DFT results

Cu (space group Fm-3m), free-standing (111) nanofilm (thickness 1.24 nm), 6 atomic layers thick, top surface covered by an ordered chlorine overlayer at 9 atoms nm⁻² / DFT (r2SCAN) (remark: not checked against measurements; the adsorbed atoms are so close that they probably repel and overlap) / energy of adsorption per chlorine atom from 1/2 Cl2, negative when bound, neglecting zero-point vibrations -0.94 eV
Al2Cu (space group I4/mcm), free-standing (101) nanofilm (thickness 0.75 nm), slab of 12 atomic layers cleaved to leave Al 0.34 Å above the underlying Cu plane on each face, upper face carrying an ordered array of 4.3 Cl adatoms per nm² / PBEsol on rescaled r²SCAN geometries (remark: not checked against measurements) / energy of adsorption per chlorine atom from 1/2 Cl2, negative when bound, neglecting zero-point vibrations -2.33 eV
Os (space group P6_3/mmc), free-standing (0001) nanofilm (thickness 1.08 nm), 5 atomic layers thick, top surface covered by an ordered chlorine overlayer at 7.7 atoms nm⁻² / PBEsol on rescaled r²SCAN geometries (remark: not checked against measurements; the adsorbed atoms are so close that they probably repel and overlap) / energy of adsorption per chlorine atom from 1/2 Cl2, negative when bound, neglecting zero-point vibrations -1.69 eV